Calculated properties

When Zn2Al2N2SO (Pm) is calculated with PBE0-1/3, the computed band gap is 3.46 eV.